1. gaseous TaCl4Br, name: bromotetrachlorotantalum: ωB97M-V//ωB97X-D3(BJ) Ta 5d share of the extra electron's orbital in the relaxed anion 68 %, Cl 3p share of the extra electron's orbital in the relaxed anion 18 %, Br 4p share of the extra electron's orbital in the relaxed anion 7 %, share of the extra electron's orbital in the relaxed anion that lies outside the free atoms' occupied shells 7 %, root-mean-square radius of the extra electron's orbital in the relaxed anion 1.7 Å